Simulation summary

RPBE run on blythite (Mn5O12Si3) finished: enthalpy of formation = -1.89 eV per atom
HSE06+D3 run on CdEuGeS4 (space group Ama2, no. 40) (remark: in its own antiferromagnetic order) finished: total magnetic moment per atom = 0.00 μB per atom